First-principles data

Q: What does MS1 give for Al1 Nb1 Ta1 W5 (space group No. 6) (remark: doubtful: it includes the strain energy of another functional's geometry)?
A: The energy relative to the composition-weighted average of AlTa<sub>2</sub>W<sub>5</sub> and AlNb<sub>2</sub>W<sub>5</sub> in their Pm forms is 1.082 meV per atom.